First-principles data

crystal, symmetry, system, functional, remark, result
strontium palladium tin arsenide (Sr2Pd4Sn3As), P-4m2, "neutral antisite Sn on the Pd sublattice (site 2 of 3), 30-atom cell", r²SCAN+SOC, -, DOS near EF (about ±0.4 eV) 0.435 states/eV per atom
Mo8C3P, P422, -, DFT-PBEsol, doubtful: the cell and its end members may not have kept one structure, Mo2P–Mo2C mixing energy (I4/mcm endmembers as reference) 51.93 meV atom⁻¹
HfTaS2Te2, P3m1, "neutral Ta self-interstitial, 24-atom cell, from the pure elements", vdW-DF-C09, doubtful: it includes the strain energy of another functional's geometry, defect formation enthalpy ΔHf 0.43 eV
Co2GeSi, R3, "neutral Co vacancy (site 3 of 4), 32-atom cell, from the pure elements", MACE-MPA-0+D3(BJ) (machine-learned potential), -, defect formation enthalpy ΔHf 1.49 eV